First-principles data

| Crystal | Symmetry | System | Method | Substitution energy E_sub [eV] |
|---|---|---|---|---|
| D019 WIr3 | - | palladium on the tungsten site (PdW), substituted fraction x = 1/6 | r²SCAN | 1.97 |
| Sc4GeTe3 | Cmmm | Br substituting for Te (site 2 of 2), 1 in 12 | GGA-PBEsol | 0.30 |
| orthorhombic Pt-Cu compound Pt3Cu5 | Cmmm, no. 65 | lithium on the copper site (LiCu) (site 1 of 3), substituted fraction x = 1/20 | r²SCAN | -0.48 |
| monoclinic Ni5Si2 (nickel silicide) | P2/m, no. 10 | platinum on the nickel site (PtNi) (11-fold site), substituted fraction x = 1/20 | r²SCAN | -0.15 |